Within rev-vdW-DF2, N2H4 adsorbed on bare CoSi2(111), ending in a Si-Co-Si trilayer (coverage 0.91 per nm², intact) is found to have a shortest N_ads–Si_surf bond distance of 1.96 angstrom.